* BiSbS2Br2 (#31): PBE+D3 (remark: doubtful: it includes the strain energy of another functional's geometry) energy of mixing from SbSBr and BiSBr in the Pnma structure -1.048 meV/atom
* BiSb3S4Br4 (Pm): PBE+D4 (remark: doubtful: it includes the strain energy of another functional's geometry) energy of mixing from SbSBr and BiSBr in the Pnma structure 0.88 meV/atom